Calculated properties

- Rb6Cu3MnTa2Se4S8 (Fddd), neutral Cu vacancy: r2SCAN meta-GGA M_tot(with vacancy) − M_tot(pristine) 0.26 μ_B
- Ca3Ga2As2S2 (R-3m), V(S)^{×} center: r2SCANh M_tot(with vacancy) − M_tot(pristine) 0.00 μ_B
- HfNb3C3 (I4_132), V(C)^{×} center: r2SCAN meta-GGA M_tot(with vacancy) − M_tot(pristine) 0.00 μ_B
- Li2MgHfZrN4 (P2/c), V(N)^{×} center: r2SCAN meta-GGA M_tot(with vacancy) − M_tot(pristine) 0.00 μ_B
- NaRuO4 (I4_1/a), V(O)^{×} center: r2SCAN meta-GGA M_tot(with vacancy) − M_tot(pristine) 0.37 μ_B
- MgZn7O8 (Cm), neutral Zn vacancy: r2SCAN meta-GGA M_tot(with vacancy) − M_tot(pristine) 1.98 μ_B
- NaTlCu12Al16Th2O48 (F23), V(O)^{×} center: r2SCAN meta-GGA M_tot(with vacancy) − M_tot(pristine) 0.00 μ_B
- RuBe2H6 (R-3), V(Ru)^{×} center: r2SCANh M_tot(with vacancy) − M_tot(pristine) 0.00 μ_B
- Mg2GeO4 (Fd-3m), neutral O vacancy: r2SCAN meta-GGA M_tot(with vacancy) − M_tot(pristine) 0.00 μ_B
- ZrNbO4 (C2/m), V(O)^{×} center: r2SCAN meta-GGA (remark: unsure) M_tot(with vacancy) − M_tot(pristine) 0.00 μ_B
- Zr5Pt2In4 (Pbam), V(In)^{×} center: r2SCAN meta-GGA M_tot(with vacancy) − M_tot(pristine) 0.00 μ_B
- K7Hg4TlTe4 (P-43m), V(Te)^{×} center: r2SCAN+rVV10 M_tot(with vacancy) − M_tot(pristine) 0.00 μ_B
- Mo7Al6B28 (P6/m), V(Al)^{×} center: r2SCAN meta-GGA M_tot(with vacancy) − M_tot(pristine) 0.00 μ_B
- Sr2HfTiO6 (P2_1/c), V(O)^{×} center: r2SCAN+U M_tot(with vacancy) − M_tot(pristine) 2 μ_B
- Hf3Ni3Sb4 (I-43d), neutral Ni vacancy: r2SCAN meta-GGA M_tot(with vacancy) − M_tot(pristine) 0.00 μ_B
- YbHf7O6N6 (Pa-3), V(N)^{×} center: r2SCAN meta-GGA M_tot(with vacancy) − M_tot(pristine) 0.00 μ_B
- UTaC2 (P6_3/mmc), V(C)^{×} center: r2SCAN meta-GGA M_tot(with vacancy) − M_tot(pristine) 1.44 μ_B
- CaCdTeO5 (C2), V(O)^{×} center: r2SCAN meta-GGA M_tot(with vacancy) − M_tot(pristine) 0.00 μ_B
- LiBiS2 (I4_1/amd), V(Bi)^{×} center: r2SCAN+rVV10 M_tot(with vacancy) − M_tot(pristine) 0.00 μ_B
- CrRe3N2 (Amm2), neutral N vacancy: r2SCAN meta-GGA M_tot(with vacancy) − M_tot(pristine) 0.18 μ_B
- Lu2ZnSe4 (Pnma), V(Se)^{×} center: r2SCAN+rVV10 M_tot(with vacancy) − M_tot(pristine) 0.00 μ_B
- ThPtSn (F-43m), neutral Pt vacancy: r2SCAN meta-GGA M_tot(with vacancy) − M_tot(pristine) 0.00 μ_B
- K2NiSb2 (Cmcm), V(Ni)^{×} center: r2SCAN meta-GGA M_tot(with vacancy) − M_tot(pristine) 0.00 μ_B
- Y2ZnSe4 (P6_3mc), V(Se)^{×} center: r2SCAN meta-GGA M_tot(with vacancy) − M_tot(pristine) 0.00 μ_B
- Sr3Zn2As2Se2 (R-3m), neutral Se vacancy: r2SCAN+rVV10 M_tot(with vacancy) − M_tot(pristine) 0.12 μ_B
- FeIr8 (I4/mmm), V(Fe)^{×} center: r2SCAN meta-GGA M_tot(with vacancy) − M_tot(pristine) -3.62 μ_B
- KBaAgGeTe4 (I222), neutral Ag vacancy: r2SCAN+rVV10 M_tot(with vacancy) − M_tot(pristine) 0.00 μ_B
- InAlAs2 (P-4m2), V(Al)^{×} center: r2SCAN meta-GGA M_tot(with vacancy) − M_tot(pristine) 0.97 μ_B
- 1T'-MoTe2, V(Te)^{×} center: r2SCAN+rVV10 M_tot(with vacancy) − M_tot(pristine) 0.00 μ_B
- Hf13Mo3N16 (R3m), V(N)^{×} center: r2SCAN meta-GGA M_tot(with vacancy) − M_tot(pristine) 0.00 μ_B
- MnFeNi4Rh2 (P4/mmm), V(Fe)^{×} center: r2SCAN meta-GGA M_tot(with vacancy) − M_tot(pristine) -2 μ_B
- MnTa3O6 (Immm), neutral O vacancy: r2SCAN meta-GGA M_tot(with vacancy) − M_tot(pristine) 0.28 μ_B